Simulation summary

When an additional Cl atom in a-Ti$_{37}$Al$_{27}$C$_{36}$ (average over structural models, each at its lowest-energy site) is calculated with r²SCAN (remark: a most stable site has a host atom moved to another place, and a lower one may have been missed; a learned potential made the glass), the distance from Cl to the nearest host atom is 2.40 Å and the coordination number of Cl is 4.